AlN (P6_3mc), wurtzite-type, compressed along [0001] with transverse and shear stresses relaxed to zero; r2SCAN (remark: on a k-mesh that may miss the band edges); calculated band gap at 0% compressive strain: 4.93 eV; calculated band gap at 0.8% compressive strain: 4.92 eV; calculated band gap at 2% compressive strain: 4.90 eV; calculated band gap at 4% compressive strain: 4.82 eV; calculated band gap at 6% compressive strain: 4.71 eV; calculated band gap at 8% compressive strain: 4.56 eV
BAs (F-43m), under (111)[-1-12] shear, all other stress components relaxed; HSE06 on r2SCAN geometries (remark: on a coarse k-mesh that may miss the band edges); band-gap energy at the highest point of the r2SCAN stress–strain curve: 0.00 eV
InP (F-43m), tensile loading in the [210] direction, uniaxial stress state; HSE06 on r2SCAN geometries (remark: on a coarse k-mesh that may miss the band edges); band-gap energy at the highest point of the r2SCAN stress–strain curve: 0.25 eV
GaAs (F-43m), ordered Be-for-Ga substitution (1 per 8 Ga sites), neutral Ga7BeAs8 supercell, space group F-43m, uniaxial tension along [111], all other stress components relaxed; HSE06 on r2SCAN geometries (remark: on a coarse k-mesh that may miss the band edges); band gap at the r2SCAN peak stress (highest occupied to lowest unoccupied level, zero if the solute adds carriers): 0.00 eV
free-standing monolayer 1T-PtS2; dielectric-dependent range-separated hybrid r2SCAN; calculated Eg: 3.16 eV
the (02-21) twin boundary in corundum Al2O3; HSE06 (remark: from thin grains and few k-points, so it can be tenths of an eV off); calculated Eg: 6.89 eV; highest occupied level vs. bulk VBM: 0.26 eV; lowest unoccupied level with respect to the bulk conduction band bottom: -0.99 eV
Si3N4 (P6_3/m), β-Si3N4 structure, uniaxial tensile stress along [0001]; r2SCAN (remark: on a coarse k-mesh that may miss the band edges); band-gap energy at the highest point of the r2SCAN stress–strain curve: 1.86 eV
Σ29 (520)[001] symmetric tilt grain boundary in diamond-cubic Si; HSE06 (remark: from thin grains and few k-points, so it can be tenths of an eV off); calculated Eg: 1.37 eV; highest occupied level vs. bulk VBM: -0.16 eV; lowest unoccupied level with respect to the bulk conduction band bottom: 0.07 eV
Σ3 [1-10] asymmetric tilt CSL boundary joining the (55-1) and (117) planes in diamond-cubic carbon; r2SCAN (remark: from thin grains and few k-points, so it can be tenths of an eV off; the two grains' band edges are offset, which narrows the gap; the boundary was relaxed in a higher electronic state); calculated Eg: 1.86 eV
the (001) twin boundary in β-Ga2O3; PBEsol (remark: from thin grains and few k-points, so it can be tenths of an eV off; the two grains' band edges are offset, which narrows the gap); calculated Eg: 0.77 eV
(111) twin plane in monoclinic ZrO2; HSE06 (remark: from thin grains and few k-points, so it can be tenths of an eV off; the two grains' band edges are offset, which narrows the gap); calculated Eg: 4.93 eV; highest occupied level vs. bulk VBM: 0.20 eV; lowest unoccupied level with respect to the bulk conduction band bottom: 0.06 eV
IrAl (Pm-3m), free-standing wire, 0.57 nm across and running along [110],, 8-atom Al4Ir4 repeat unit; PBEsol on rescaled r2SCAN geometries; calculated Eg: 0.19 eV
free-standing monolayer SnS (puckered); HSE06; calculated Eg: 2.23 eV
CeO2 (Fm-3m), decohesion between adjacent (111) planes, CaF2-type, interlayer spacing 1.57 Å at the cut, O termination on both faces; r2SCAN (remark: on a k-mesh that may miss the band edges); calculated band gap at a rigid opening of 1.05 Å: 2.02 eV; calculated band gap at a rigid opening of 1.4 Å: 2.04 eV; calculated band gap at a rigid opening of 1.9 Å: 2.07 eV; calculated band gap at a rigid opening of 2.6 Å: 2.10 eV; calculated band gap at a rigid opening of 3.6 Å: 2.11 eV
symmetric [1-10] tilt grain boundary on the (221) plane in rutile SnO2; PBEsol (remark: from thin grains and few k-points, so it can be tenths of an eV off; the two grains' band edges are offset, which narrows the gap); calculated Eg: 0.64 eV
GaN (P63mc), wurtzite structure, in tension along [2-1-13], other stresses relaxed; r2SCAN (remark: on a coarse k-mesh that may miss the band edges); band-gap energy at the highest point of the r2SCAN stress–strain curve: 0.83 eV
Ge (Fd-3m), under a constant hydrostatic pressure of 8 GPa, in tension along [100], other stresses relaxed, stress and strain counted from the hydrostatic state; HSE06 on r2SCAN geometries (remark: past the first instability in r2SCAN; on a coarse k-mesh that may miss the band edges); band-gap energy at the highest point of the r2SCAN stress–strain curve: 0.00 eV
HfO2 (P2_1/c), baddeleyite, a < b < c, β = 100°, (100) biaxial loading, εxx = εyy > 0, σzz = 0 with z normal to the plane; HSE06 on r2SCAN geometries (remark: on a coarse k-mesh that may miss the band edges); band-gap energy at the highest point of the r2SCAN stress–strain curve: 5.70 eV
the Σ19 (116)[1-10] symmetric tilt grain boundary in rock-salt MgO; HSE06 (remark: from thin grains and few k-points, so it can be tenths of an eV off); calculated Eg: 4.17 eV; highest occupied level vs. bulk VBM: 0.71 eV; lowest unoccupied level with respect to the bulk conduction band bottom: -1.65 eV
SiO2 (P3_121), α-quartz phase, sheared on the (0001) plane in the [-12-10] direction, remaining stresses relaxed to zero; r2SCAN (remark: the indices depend on the axes' setting, which may be turned 180° about c from the usual one; on a k-mesh that may miss the band edges); calculated energy gap Eg at a shearing strain of 0%: 6.62 eV; calculated energy gap Eg at a shearing strain of 1.4%: 6.61 eV; calculated energy gap Eg at a shearing strain of 3.5%: 6.53 eV; calculated energy gap Eg at a shearing strain of 7%: 6.40 eV; calculated energy gap Eg at a shearing strain of 10.5%: 6.28 eV
La2O3 (P-3m1), decohesion between adjacent (0001) planes, A-type structure, cut between atomic planes 1.79 Å apart, with O outermost on both sides; r2SCAN (remark: on a k-mesh that may miss the band edges); calculated band gap at a rigid opening of 1.4 Å: 4.28 eV; calculated band gap at a rigid opening of 1.9 Å: 4.29 eV; calculated band gap at a rigid opening of 2.6 Å: 4.30 eV; calculated band gap at a rigid opening of 3.6 Å: 4.29 eV
LiTaO3 (R3c), structure type LiNbO3, compressive load ∥ [10-10], other σij = 0; r2SCAN (remark: on a k-mesh that may miss the band edges; past the first instability in r2SCAN); calculated band gap at 18% compressive strain: 3.39 eV; calculated band gap at 20% compressive strain: 3.08 eV; calculated band gap at 21% compressive strain: 2.95 eV; calculated band gap at 21.5% compressive strain: 2.82 eV
TaN (P-6m2), free-standing wire, 0.73 nm across and running along [10-10],, 20-atom Ta10N10 repeat unit; r2SCAN (remark: magnetic here, unlike the bulk, perhaps spuriously); calculated Eg: 0.15 eV; vs expt.: undoped TaN (ε, hexagonal B35): band gap = 0 eV (a metal, no gap)
SiC (P63mc), 4H polytype, in shear on (11-22) along [-1-123], other stresses relaxed; r2SCAN (remark: on a k-mesh that may miss the band edges); calculated energy gap Eg at a shearing strain of 17.5%: 1.09 eV; calculated energy gap Eg at a shearing strain of 21%: 0.74 eV; calculated energy gap Eg at a shearing strain of 24.5%: 0.41 eV; calculated energy gap Eg at a shearing strain of 28%: 0.11 eV; calculated energy gap Eg at a shearing strain of 31.5%: 0.00 eV; calculated energy gap Eg at a shearing strain of 33.2%: 0.00 eV
LiNbO3 (R3c), LiNbO3 prototype, fully relaxed shear in the (0001)[1-100] slip system; r2SCAN (remark: on a k-mesh that may miss the band edges); calculated energy gap Eg at a shearing strain of 14%: 3.79 eV; calculated energy gap Eg at a shearing strain of 15%: 3.76 eV; calculated energy gap Eg at a shearing strain of 15.8%: 3.75 eV; calculated energy gap Eg at a shearing strain of 16.6%: 3.72 eV; calculated energy gap Eg at a shearing strain of 17.5%: 3.70 eV
free-standing monolayer 1T-HfS2; rev-vdW-DF2; calculated Eg: 1.22 eV
free-standing monolayer WS2 (2H) under 2% biaxial tension; r2SCAN+rVV10 + spin-orbit coupling; calculated Eg: 1.43 eV
TiN (Fm-3m), free-standing wire, 0.57 nm across and running along [110],, 8-atom Ti4N4 repeat unit; RPBE on rescaled r2SCAN geometries; calculated Eg: 0.04 eV; vs expt.: undoped TiN (rock-salt (B1), Fm-3m): band gap = 0 eV (a metal, no gap)
symmetric [010] tilt grain boundary on the (101) plane in rutile TiO2; HSE06 (remark: from thin grains and few k-points, so it can be tenths of an eV off; may depend on the cell's size; a lower structure may exist); calculated Eg: 3.54 eV; highest occupied level vs. bulk VBM: -0.06 eV; lowest unoccupied level with respect to the bulk conduction band bottom: 0.07 eV
free-standing monolayer arsenene (buckled honeycomb); r2SCAN+rVV10; calculated Eg: 1.92 eV